Task: estimate the DFT (PBEsol) result for HfSn3O8 [Pmmm, no. 47] ((010)-plane biaxial strain: +1.5%) (remark: without LO-TO splitting).
Answer: highest zone-center phonon 740 cm-1